Computed values

formula & space group & case & theory & remark & calculated widest band gap in the vicinity of the Fermi level [eV] \\
\hline
OsBa$_2$HO$_6$ & Cm & neutral missing O atom (site 5 of 5), cell size N$_{atoms}$ = 30 & HSE06 hybrid DFT & not the ground state; doubtful & 0.388 \\